First-principles data

When ScZr2 in I4/mmm is calculated with vdW-DF2 (remark: doubtful), the average band velocity magnitude at EF is 2.345 10⁵ m/s.